Formula  Symmetry  Case  Theory  Remark  Hf-177 isotropic HFCC [MHz]  Dipolar ¹⁷⁷Hf hyperfine coupling constant T (A∥ = a_iso + 2T) [MHz]
monoclinic HfO2  P21/c  Ti on Hf's site next to a vacancy of O, charge +1, spin 1/2, on the O site with 3 Hf at a mean 2.08 Å, about C1 symmetry, nucleus: Hf with 7 O at 2.04 to 2.24 Å, 3.43 Å from the atom with the most spin  r2SCAN on HSE06 geometries  hardly checked against measurements for such a metal; the isotropic part lacks core polarization  6.16  0.21